* GeWF6 in R-3: r2SCAN+U and HSE06 (remark: has imaginary modes) electronic dielectric constant 2.78, ε_ionic 31.1, index of refraction 1.67, Δn 0.057, reflectance R (hν < Eg) 0.063, electronic polarizability 10.7 Å³ per formula unit
* KNaTeO3·3H2O in P31c: HSE06 electronic dielectric constant 2.54, index of refraction 1.59, Δn 0.043, reflectance R (hν < Eg) 0.052, electronic polarizability 13.2 Å³ per formula unit
* sodium scandium pyrophosphate in P21/c: r2SCAN electronic dielectric constant 2.68, ε_ionic 5.41, index of refraction 1.64, Δn 0.015, reflectance R (hν < Eg) 0.058, electronic polarizability 12.1 Å³ per formula unit
* PrBa2SbO6 in R-3: HSE06 electronic dielectric constant 3.85, index of refraction 1.96, Δn 0.017, reflectance R (hν < Eg) 0.105, electronic polarizability 18.6 Å³ per formula unit
* CoSrLiF6 in P21/c: HSE06 electronic dielectric constant 2.25, index of refraction 1.50, Δn 0.023, reflectance R (hν < Eg) 0.040, electronic polarizability 8.20 Å³ per formula unit
* α-elemental boron: r2SCAN electronic dielectric constant 9.02, ε_ionic 0.16, index of refraction 3.00, Δn 0.428, reflectance R (hν < Eg) 0.250, electronic polarizability 1.26 Å³ per formula unit; vs experimental value: B (beta-rhombohedral, R-3m): electronic permittivity = 8.4 (polycrystal, short-wavelength side of the 21 um absorption band); B (phase not stated): refractive index = 3.1 (at 2000 nm, crystalline)
* RhHgF6 in R-3: r2SCAN and HSE06 electronic dielectric constant 3.04, ε_ionic 4.16, index of refraction 1.74, Δn 0.055, reflectance R (hν < Eg) 0.073, electronic polarizability 10.8 Å³ per formula unit
* perovskite samarium orthochromite: r2SCAN+U and HSE06 electronic dielectric constant 4.74, ε_ionic 11.5, index of refraction 2.18, Δn 0.024, reflectance R (hν < Eg) 0.137, electronic polarizability 7.50 Å³ per formula unit
* Ag4RhF7 in F-43m: HSE06 electronic dielectric constant 2.86, index of refraction 1.69, Δn 0.000, reflectance R (hν < Eg) 0.066, electronic polarizability 20.2 Å³ per formula unit
* delta′-strontium metasilicate in P21/c: HSE06 electronic dielectric constant 2.76, index of refraction 1.66, Δn 0.005, reflectance R (hν < Eg) 0.062, electronic polarizability 6.02 Å³ per formula unit; vs experimental value: SrSiO3 (monoclinic): refractive index = 1.637 (at 589 nm, larger of two listed indices)
* PdMgO3 in R3c: HSE06 electronic dielectric constant 8.74, index of refraction 2.96, Δn 0.157, reflectance R (hν < Eg) 0.244, electronic polarizability 8.90 Å³ per formula unit
* GaAl2(PO4)3 in C2: HSE06 electronic dielectric constant 2.36, index of refraction 1.54, Δn 0.015, reflectance R (hν < Eg) 0.045, electronic polarizability 17.3 Å³ per formula unit